Calculated properties

We ran DFT-r2SCAN on ScIn5Al6O18 (Cm) and found that its volume per atom is 11.7 Å^3/atom.
When CrPt2 (I4/mmm) is calculated with DFT-r2SCAN, the E_f is -0.41 eV per atom.
When Mn₄₀Fe₁₅P (P1) is calculated with DFT-r2SCAN, the volume per atom is 13.5 Å^3/atom.
We ran DFT-r2SCAN on the (0001) surface of Nb13VAlB30 (P-6m2) and found that its specific surface energy is 2.20 J/m^2.
When KLaMgTeO6 (I-4) is calculated with DFT-r2SCAN, the calculated density is 5.69 g cm⁻³ and the E_coh is 4.98 eV per atom.
We ran DFT-r2SCAN on ruthenium monoboride (I4₁md) and found that its E_f is -0.28 eV per atom.
We ran DFT-r2SCAN on Ti₂Co (I4/mmm) and found that its total magnetic moment per atom is 0.19 Bohr magnetons per atom.
We ran DFT-HSE06 on BiMg₂VO₆ (Cmcm) and found that its theoretical direct band gap is 4.69 eV.